ωB97X-D3(BJ) predicts that the reactant complex of the gas-phase ligand exchange IrF6 + SiH3N(CH3)2 → Ir(N(CH3)2)F5 + SiH3F (quartet) has a Si-F distance (bond that the reaction forms) of 2.36 Å and a Si-F Mayer bond order (bond that the reaction forms) of 0.16.
LDA + Kubo-Greenwood on PBEsol geometries gives randomly distributed substitutional P on W sites in cubic W [Im-3m, No. 229] (c = 6.0/100 per lattice site, no phonons, direction-averaged) (remark: not checked against measurements; spin-orbit coupling, which is left out, would probably raise it) a residual resistivity of 57.4 μΩ cm and a residual resistivity per defect concentration of 9.6 μΩ cm per % of sites.
r²SCAN gives nitrogen substituting for oxygen in amorphous gallium zinc oxide with Ga:Zn = 1:5 (3-fold O site, pre-defect distances 1.88/1.90 Å to Zn and 1.98 Å to Ga) (remark: a learned potential made the glass; not checked against measurements, and a related check on crystals missed; a single hole may be bound too weakly; one site in one model; includes a lasting rearrangement of the glass) a transition level below conduction band (+1/0) of 0.39 eV, a transition level below conduction band (0/-1) of 0.41 eV, a transition level above valence band (+1/0) of 0.99 eV and a transition level above valence band (0/-1) of 0.96 eV.
PBE0-D3(BJ)//ωB97X-D3(BJ) gives the gas-phase ion-pair formation e⁻ + ZrPhCl3 → ZrPhCl2⁺ (rearranged) + Cl⁻ + e⁻ (remark: not checked against measurements) a thermochemical threshold energy at 0 K of 8.17 eV.